[r²SCAN+rVV10//rev-vdW-DF2] CH3N(CH3)CH2C(CH3)O* on Al/Ni-terminated NiAl(110) (remark: the same calculation in rev-vdW-DF2 missed its lab check): binding energy to the surface (negative if bound) = -1.77 eV, ΔE_form (ref. CH4(g), H2O(g), NH3(g), H2(g)) = 4.34 eV
[LAK on r²SCAN geometries] amorphous In-Ga-Zn-O (In:Ga:Zn = 2:1:1), O atom (neighbours In at 2.17 Å (which has 5 O), In at 2.22 Å (6 O), In at 2.27 Å (6 O), In at 2.28 Å (6 O); 4.55 Å from the defect) at an O vacancy holding one H (charge 0; as H on metal; the missing O was bonded to 1 In, 1 Ga and 1 Zn; nearest metals Zn at 2.0 Å, Ga at 2.2 Å, In at 2.2 Å, Ga at 3.0 Å and Zn at 3.5 Å) (remark: a learned potential made the glass; the structure isn't a minimum in HSE06; it may ionize in a larger cell; this form is never the stable one in HSE06): s-orbital spin population in the atom's PAW sphere = 0.003 electrons, p component of the local spin magnetization in the PAW sphere = 0.033 electrons
[PBEsol on HSE06 geometries] indium gallium zinc oxide (space group P2/m), antisite Zn on the In sublattice, Ga and Zn ordered in rows, charge 0, spin 1/2, on the In site with 6 O at a mean 2.19 Å, about C2h symmetry, nucleus: In with 6 O at 2.16 to 2.23 Å, 2.18 Å from the atom with the most spin, mean of 2 alike: ¹¹⁵In nuclear quadrupole coupling constant = 184 MHz, spin-up minus spin-down electron count in the atom's Voronoi cell = -0.002 electrons
[r²SCAN ΔSCF on r²SCAN+rVV10 geometries] clean Ir(111), surface Ir atom (bonded to 9 Ir, and to C of the adsorbate; 0.3 Å above the adsorbate-free surface's top heavy atom; one of 2 alike) beside reacted Mo(CO)6 (split into C4MoO4 (on Ir) and 2 × CO (on Ir)), adsorbed at a surface density of 0.98 × 10¹⁴ per cm² (remark: its lab check passed, but had no case like this; other products may be lower): Fermi-referenced Ir 4f7/2 XPS binding energy calibrated to a single measured peak = 61.04 eV, ΔEB(Ir 4f7/2) relative to the substrate line = 0.23 eV, Ir 4f7/2 CLS in the initial-state approximation, relative to the substrate peak = -0.10 eV, Ir 4f7/2 final-state shift vs. the substrate line = 0.33 eV